Computed values

WNb [No. 227], -3% uniaxial strain along [001], other dimensions held
functional: PET-OMat-S (machine-learned potential)
lowest optical phonon at the zone centre (negative if imaginary): 168.3 cm⁻¹